Within r2SCAN+U+rVV10, RhNiCsBr6 in P312 is found to have a hole effective mass in the ab plane of 18 m0 and a hole mass parallel to the c-axis of 14 m0.

Within r2SCAN+rVV10, C16H12N2O2 in P-1 is found to have an effective mass of holes at an angle of 4° to [01−1] of 2.1 m0, an effective mass of holes at an angle of 25° to [1−1−1] of 5.3 m0 and a mh* (20° from a) of 23 m0.